formula & symmetry & system & method & remark & result \\
\hline
Si2Ti2W & - & (101) thin film, ca. 11 Å thick, in the ordered crystal's own setting, outermost Ti sites occupied by Hf & SOGGA & - & D(E) averaged from about 0.2 eV below to about 0.2 eV above EF 0.515 states/eV per atom \\
tetragonal Al4Si & I4/m & - & DFT-r2SCAN & - & D(E) averaged from about 0.2 eV below to about 0.2 eV above EF 0.372 states/eV per atom \\
rhombohedral C2TiZr & R-3m & (11-20) facet, 4.8 Å slab & DFT-r2SCAN & doubtful & D(E) averaged from about 0.2 eV below to about 0.2 eV above EF 0.476 states/eV per atom \\
trigonal Cu5NiRu2 & P3m1 & (11-20) facet, 3.9 Å slab & DFT-r2SCAN & - & D(E) averaged from about 0.2 eV below to about 0.2 eV above EF 0.661 states/eV per atom; spin polarization around the Fermi energy -21.41 %; maximum local spin moment 1.217 Bohr magnetons \\
tetragonal AgCu7 & P4/mmm & - & DFT-PBEsol & - & D(E) averaged from about 0.2 eV below to about 0.2 eV above EF 0.287 states/eV per atom; modulus of rigidity (Hill average) 57.25 GPa; Young's modulus (Voigt–Reuss–Hill average) 153.4 GPa; single-crystal elastic constant C11 255.5 GPa; single-crystal elastic constant C12 85.74 GPa; single-crystal elastic constant C13 142.4 GPa \\
monoclinic P4V & C2/m & (001) facet, 9.8 Å slab & DFT-PBEsol & - & D(E) averaged from about 0.2 eV below to about 0.2 eV above EF 0.440 states/eV per atom \\
tetragonal CoFe2Ni4 & I4/mmm & (110) facet, 8.7 Å slab & DFT-r2SCAN & - & D(E) averaged from about 0.2 eV below to about 0.2 eV above EF 0.872 states/eV per atom; spin polarization around the Fermi energy -69.79 %; maximum local spin moment 3.243 Bohr magnetons \\
SrLaZn2Si2 & P-3m1 & (11-20) surface, 4.2 Å film & HISS & - & D(E) averaged from about 0.2 eV below to about 0.2 eV above EF 0.899 states/eV per atom \\
CaPb & P4/mmm & - & DFT-HSE06 & - & D(E) averaged from about 0.2 eV below to about 0.2 eV above EF 0.314 states/eV per atom \\
orthorhombic CrO4W & Cmmm & (010) facet, 13.4 Å slab & DFT-r2SCAN & not the ground state & D(E) averaged from about 0.2 eV below to about 0.2 eV above EF 0.252 states/eV per atom; maximum local spin moment 2.643 Bohr magnetons \\
orthorhombic AlTa3 & Cmcm & (001) facet, 9.3 Å slab & DFT-PBEsol & - & D(E) averaged from about 0.2 eV below to about 0.2 eV above EF 0.811 states/eV per atom \\
tetragonal Fe3Ni2Pt & P4/mmm & (110) facet, 5.5 Å slab & DFT (LDA) & - & D(E) averaged from about 0.2 eV below to about 0.2 eV above EF 1.108 states/eV per atom; maximum local spin moment 3.134 Bohr magnetons \\
LaRhBN & P4/nmm & (001) surface, 7.5 Å film & r²SCAN+SOC & - & D(E) averaged from about 0.2 eV below to about 0.2 eV above EF 0.299 states/eV per atom \\
cubic EuHg & Pm-3m & - & DFT-r2SCAN & - & D(E) averaged from about 0.2 eV below to about 0.2 eV above EF 0.917 states/eV per atom; mean magnitude of the group velocity on the Fermi surface 4.259 10⁵ m/s; spin polarization around the Fermi energy 37.68 %; maximum local spin moment 6.920 Bohr magnetons \\
triclinic AlCu5Pt4 & P-1 & - & DFT-HSE06 & - & D(E) averaged from about 0.2 eV below to about 0.2 eV above EF 0.233 states/eV per atom \\
tetragonal AgIr2Mg3 & P4/mmm & (110) facet, 6.7 Å slab & r²SCAN+rVV10 & - & D(E) averaged from about 0.2 eV below to about 0.2 eV above EF 0.680 states/eV per atom \\
zircon-type CrGdO4 & - & (110) facet, 7.6 Å slab & DFT-r2SCAN & doubtful: the average over energy may be far from the value at the Fermi level itself, and can even change the other way & D(E) averaged from about 0.2 eV below to about 0.2 eV above EF 0.338 states/eV per atom \\
CuNb2O6 & - & (100) thin film, ca. 11 Å thick, in the ordered crystal's own setting, outermost O sites occupied by Se & N12 & - & D(E) averaged from about 0.2 eV below to about 0.2 eV above EF 0.187 states/eV per atom; spin polarization around the Fermi energy -31.88 %; maximum local spin moment 0.383 Bohr magnetons \\
tetragonal GaPtZr4 & P4/mcc & (101) facet, 6.3 Å slab & AM05 & - & D(E) averaged from about 0.2 eV below to about 0.2 eV above EF 1.296 states/eV per atom \\
tetragonal MoNb2Ni & P4/mmm & (110) facet, 6.8 Å slab & vdW-DF-C09 & - & D(E) averaged from about 0.2 eV below to about 0.2 eV above EF 1.014 states/eV per atom \\
MgScNi & P4/mmm & (110) surface, 6.7 Å film & DFT-HSE06 & - & D(E) averaged from about 0.2 eV below to about 0.2 eV above EF 0.501 states/eV per atom \\
monoclinic BaCaZn & C2/m & (110) facet, 8.5 Å slab & SCAN+rVV10 & - & D(E) averaged from about 0.2 eV below to about 0.2 eV above EF 0.930 states/eV per atom \\
trigonal CaCu2Ga2Sc & P-3m1 & (11-20) facet, 8.6 Å slab & DFT-r2SCAN & - & D(E) averaged from about 0.2 eV below to about 0.2 eV above EF 0.689 states/eV per atom \\
LaScRhSi2 & I-4m2 & - & TASK & - & D(E) averaged from about 0.2 eV below to about 0.2 eV above EF 0.464 states/eV per atom \\